At the r²SCAN level, InCu5Si [P4/mmm] shows a plasma frequency ωp of 7.76 eV, a root mean square (RMS) electron velocity on the Fermi surface of 10.1 ×10⁵ m/s, a figure of merit ρ0λ of 8.50 ×10⁻¹⁶ Ω m², a minimum plasma frequency of 7.09 eV, a ħω_p (max) of 8.07 eV and a figure of merit ρλ along the optimal transport axis of 7.84 ×10⁻¹⁶ Ω m².

At the r²SCAN level, HoMgSn [I4/mmm] shows a plasma frequency ωp of 3.06 eV, a root mean square (RMS) electron velocity on the Fermi surface of 5.27 ×10⁵ m/s, a figure of merit ρ0λ of 28.9 ×10⁻¹⁶ Ω m², a minimum plasma frequency of 2.12 eV, a ħω_p (max) of 3.44 eV and a figure of merit ρλ along the optimal transport axis of 23.3 ×10⁻¹⁶ Ω m².

At the r²SCAN level, NiZr4Si [P4/mcc] shows a plasma frequency ωp of 2.16 eV, a root mean square (RMS) electron velocity on the Fermi surface of 2.28 ×10⁵ m/s, a figure of merit ρ0λ of 26.9 ×10⁻¹⁶ Ω m², a minimum plasma frequency of 1.81 eV, a ħω_p (max) of 2.72 eV and a figure of merit ρλ along the optimal transport axis of 19.4 ×10⁻¹⁶ Ω m².

According to r²SCAN, ordered Ta0.75Nb0.25V2 [P3m1] has a plasma frequency ωp of 2.42 eV, a root mean square (RMS) electron velocity on the Fermi surface of 2.01 ×10⁵ m/s, a figure of merit ρ0λ of 19.6 ×10⁻¹⁶ Ω m², a minimum plasma frequency of 2.22 eV, a ħω_p (max) of 2.51 eV and a figure of merit ρλ along the optimal transport axis of 18.2 ×10⁻¹⁶ Ω m².

According to r²SCAN, Ag4MgSb [C2/m] has a plasma frequency ωp of 5.08 eV, a root mean square (RMS) electron velocity on the Fermi surface of 8.82 ×10⁵ m/s, a figure of merit ρ0λ of 17.8 ×10⁻¹⁶ Ω m², a minimum plasma frequency of 4.15 eV, a ħω_p (max) of 5.71 eV and a figure of merit ρλ along the optimal transport axis of 14.3 ×10⁻¹⁶ Ω m².

At the r²SCAN level, Ta3Rh4Pd [Pmma] shows a plasma frequency ωp of 2.90 eV, a root mean square (RMS) electron velocity on the Fermi surface of 2.65 ×10⁵ m/s, a figure of merit ρ0λ of 17.3 ×10⁻¹⁶ Ω m², a minimum plasma frequency of 2.43 eV, a ħω_p (max) of 3.15 eV and a figure of merit ρλ along the optimal transport axis of 14.4 ×10⁻¹⁶ Ω m².

At the r²SCAN level, Ir2Rh5Cr [I4/mmm] shows a plasma frequency ωp of 7.11 eV, a root mean square (RMS) electron velocity on the Fermi surface of 5.25 ×10⁵ m/s, a figure of merit ρ0λ of 5.56 ×10⁻¹⁶ Ω m², a minimum plasma frequency of 6.57 eV, a ħω_p (max) of 7.36 eV and a figure of merit ρλ along the optimal transport axis of 5.25 ×10⁻¹⁶ Ω m².

According to r²SCAN, AlCuCe [P-62m] has a plasma frequency ωp of 1.27 eV, a root mean square (RMS) electron velocity on the Fermi surface of 1.08 ×10⁵ m/s, a figure of merit ρ0λ of 39.4 ×10⁻¹⁶ Ω m², a minimum plasma frequency of 1.05 eV, a ħω_p (max) of 1.61 eV and a figure of merit ρλ along the optimal transport axis of 25.6 ×10⁻¹⁶ Ω m².

According to r2SCAN+rVV10, InPd5Se2 [I4/mmm] has a plasma frequency ωp of 2.85 eV, a root mean square (RMS) electron velocity on the Fermi surface of 3.62 ×10⁵ m/s, a figure of merit ρ0λ of 23.5 ×10⁻¹⁶ Ω m², a minimum plasma frequency of 1.72 eV, a ħω_p (max) of 3.28 eV and a figure of merit ρλ along the optimal transport axis of 18.1 ×10⁻¹⁶ Ω m².

At the r²SCAN level, Ba2SrLaO4 [P2/m] shows a plasma frequency ωp of 3.63 eV, a root mean square (RMS) electron velocity on the Fermi surface of 6.48 ×10⁵ m/s, a figure of merit ρ0λ of 24.4 ×10⁻¹⁶ Ω m², a minimum plasma frequency of 3.25 eV, a ħω_p (max) of 3.88 eV and a figure of merit ρλ along the optimal transport axis of 22.1 ×10⁻¹⁶ Ω m².

According to r²SCAN, Ni2Gd3 [C2/m] has a plasma frequency ωp of 2.55 eV, a root mean square (RMS) electron velocity on the Fermi surface of 2.63 ×10⁵ m/s, a figure of merit ρ0λ of 21.8 ×10⁻¹⁶ Ω m², a minimum plasma frequency of 2.10 eV, a ħω_p (max) of 2.99 eV and a figure of merit ρλ along the optimal transport axis of 16.1 ×10⁻¹⁶ Ω m².

According to r²SCAN, Au2Sr3Ge2 [C2/m] has a plasma frequency ωp of 2.82 eV, a root mean square (RMS) electron velocity on the Fermi surface of 4.49 ×10⁵ m/s, a figure of merit ρ0λ of 29.1 ×10⁻¹⁶ Ω m², a minimum plasma frequency of 1.63 eV, a ħω_p (max) of 3.83 eV and a figure of merit ρλ along the optimal transport axis of 15.9 ×10⁻¹⁶ Ω m².

According to r²SCAN, BaSr5 [C2/m] has a plasma frequency ωp of 1.68 eV, a root mean square (RMS) electron velocity on the Fermi surface of 3.62 ×10⁵ m/s, a figure of merit ρ0λ of 69.8 ×10⁻¹⁶ Ω m², a minimum plasma frequency of 1.52 eV, a ħω_p (max) of 1.93 eV and a figure of merit ρλ along the optimal transport axis of 52.5 ×10⁻¹⁶ Ω m².

At the r²SCAN level, Zr7N8 [P-1] shows a plasma frequency ωp of 4.46 eV, a root mean square (RMS) electron velocity on the Fermi surface of 6.49 ×10⁵ m/s, a figure of merit ρ0λ of 16.9 ×10⁻¹⁶ Ω m², a minimum plasma frequency of 3.65 eV, a ħω_p (max) of 5.15 eV and a figure of merit ρλ along the optimal transport axis of 13.0 ×10⁻¹⁶ Ω m².

According to r²SCAN, Ta3CaBa4O12 [Im-3m] has a plasma frequency ωp of 2.15 eV, a root mean square (RMS) electron velocity on the Fermi surface of 3.03 ×10⁵ m/s and a figure of merit ρ0λ of 33.8 ×10⁻¹⁶ Ω m².

At the r²SCAN level, Rh3Gd5 [P63/mcm] shows a plasma frequency ωp of 2.43 eV, a root mean square (RMS) electron velocity on the Fermi surface of 3.02 ×10⁵ m/s, a figure of merit ρ0λ of 27.4 ×10⁻¹⁶ Ω m², a minimum plasma frequency of 1.96 eV, a ħω_p (max) of 3.17 eV and a figure of merit ρλ along the optimal transport axis of 16.8 ×10⁻¹⁶ Ω m².

According to r²SCAN, SnZnIrNi [F-43m] has a plasma frequency ωp of 6.38 eV, a root mean square (RMS) electron velocity on the Fermi surface of 6.30 ×10⁵ m/s, a figure of merit ρ0λ of 8.44 ×10⁻¹⁶ Ω m² and a degree of spin polarization of the current of 10 %.

At the r²SCAN level, Sn4Ca2Sr [C2/c] shows a plasma frequency ωp of 1.09 eV, a root mean square (RMS) electron velocity on the Fermi surface of 2.68 ×10⁵ m/s, a figure of merit ρ0λ of 122 ×10⁻¹⁶ Ω m², a minimum plasma frequency of 1.03 eV, a ħω_p (max) of 1.17 eV and a figure of merit ρλ along the optimal transport axis of 112 ×10⁻¹⁶ Ω m².

According to r²SCAN, UPtKS3 [Cmcm] has a plasma frequency ωp of 1.70 eV, a root mean square (RMS) electron velocity on the Fermi surface of 2.47 ×10⁵ m/s, a figure of merit ρ0λ of 43.9 ×10⁻¹⁶ Ω m², a minimum plasma frequency of 0.06 eV, a ħω_p (max) of 2.57 eV and a figure of merit ρλ along the optimal transport axis of 19.3 ×10⁻¹⁶ Ω m².

At the r²SCAN level, IrLaGe3 [I4mm] shows a plasma frequency ωp of 3.77 eV, a root mean square (RMS) electron velocity on the Fermi surface of 6.27 ×10⁵ m/s, a figure of merit ρ0λ of 22.1 ×10⁻¹⁶ Ω m², a minimum plasma frequency of 3.56 eV, a ħω_p (max) of 4.16 eV and a figure of merit ρλ along the optimal transport axis of 17.5 ×10⁻¹⁶ Ω m².

At the r²SCAN level, OsLuB2 [Pnma] shows a plasma frequency ωp of 1.91 eV, a root mean square (RMS) electron velocity on the Fermi surface of 2.23 ×10⁵ m/s, a figure of merit ρ0λ of 32.9 ×10⁻¹⁶ Ω m², a minimum plasma frequency of 1.86 eV, a ħω_p (max) of 1.98 eV and a figure of merit ρλ along the optimal transport axis of 32.0 ×10⁻¹⁶ Ω m².

According to r²SCAN, ScHf3Ir12 [P4/mmm] has a plasma frequency ωp of 5.44 eV, a root mean square (RMS) electron velocity on the Fermi surface of 4.45 ×10⁵ m/s, a figure of merit ρ0λ of 8.39 ×10⁻¹⁶ Ω m², a minimum plasma frequency of 5.01 eV, a ħω_p (max) of 5.64 eV and a figure of merit ρλ along the optimal transport axis of 7.81 ×10⁻¹⁶ Ω m².

According to r²SCAN, FeMo2Ta3 [P4/mmm] has a plasma frequency ωp of 4.57 eV, a root mean square (RMS) electron velocity on the Fermi surface of 4.84 ×10⁵ m/s, a figure of merit ρ0λ of 12.4 ×10⁻¹⁶ Ω m², a minimum plasma frequency of 3.23 eV, a ħω_p (max) of 5.11 eV and a figure of merit ρλ along the optimal transport axis of 10.0 ×10⁻¹⁶ Ω m².

According to r²SCAN, GaIn5Ca [P4/mmm] has a plasma frequency ωp of 6.34 eV, a root mean square (RMS) electron velocity on the Fermi surface of 10.4 ×10⁵ m/s, a figure of merit ρ0λ of 14.1 ×10⁻¹⁶ Ω m², a minimum plasma frequency of 6.12 eV, a ħω_p (max) of 6.44 eV and a figure of merit ρλ along the optimal transport axis of 13.9 ×10⁻¹⁶ Ω m².